{"compound": "InVO4-III", "method": "PBE+U", "net moment [μB/atom]": 0.00}
{"compound": "GeSb2Se2Te2", "system": "sheet", "method": "RPBE", "computed smallest direct gap [eV]": 0.652}
{"compound": "trigonal RuCo2Si6", "space_group": "P-3m1", "method": "LDA", "density of states within about 0.2 eV of the Fermi level [states/eV per atom]": 0.349}
{"compound": "tetragonal Mn6AuZnN2", "space_group": "P4/mmm", "method": "LDA", "remark": "doubtful", "density of states within about 0.2 eV of the Fermi level [states/eV per atom]": 0.970}
{"compound": "WMoS3Se", "space_group": "P3m1", "system": "-1% biaxial strain in the (0001) plane", "method": "PBE+D3(BJ)", "lowest optical phonon at the zone centre (negative if imaginary) [cm⁻¹]": 31.49, "mean electronic relative permittivity": 12.57, "long-wavelength refractive index (mean over directions)": 3.545}
{"compound": "trigonal Zn3SiSe", "space_group": "P3m1", "method": "WC", "computed band gap [eV]": 0.00}
{"compound": "orthorhombic Hf2ZrCN2", "space_group": "Imm2", "method": "PBE", "computed band gap [eV]": 0.00}
{"compound": "tetragonal LuOCl", "space_group": "P4/nmm", "method": "PBE", "computed smallest direct gap [eV]": 4.754}
{"compound": "Ga2PSb", "space_group": "P-4m2", "method": "PET-MAD-S 1.6 (machine-learned potential)", "energy relative to the R3m order [meV/atom]": -9.669}
{"compound": "monoclinic Pb2SiN2Cl2", "space_group": "C2/m", "system": "2 GPa", "method": "rVV10", "computed band gap [eV]": 2.12}
{"compound": "tetragonal TiCrN2", "space_group": "P4/mmm", "method": "PBEsol", "density of states within about 0.2 eV of the Fermi level [states/eV per atom]": 0.403, "mean Fermi velocity [10⁵ m/s]": 4.908, "spin polarisation near the Fermi level [%]": 5.66, "largest spin moment on one atom [μB]": 2.036}
{"compound": "hexagonal Li3Bi", "space_group": "P6_3/mmc", "method": "GLLB-SC", "hole mass (harmonic mean over directions) [m_e]": 0.295}